crystal & symmetry & system & functional & remark & energy of formation [eV] \\
\hline
monoclinic ordered Sn0.125Ge0.875Te & Pm, no. 6 & neutral Te-on-Ge antisite defect (TeGe) (site 1 of 5), 32-atom cell, from the pure elements & DFT-LDA & doubtful: it includes the strain energy of another functional's geometry & 0.4 \\
Cu2ZnSnS4 & I-4 & neutral Cu vacancy (site 2 of 2), 32-atom cell, from the pure elements & GGA-PBEsol & - & 0.9 \\